Computed values

Formula & Space group & Case & Theory & Δz of surface O (positive away from the slab center) [Å] \\
\hline
CoLaSeO$_6$ & #149 & (11$\bar{2}$0) facet, top layer O, then O and O & r²SCAN+U & -0.31 \\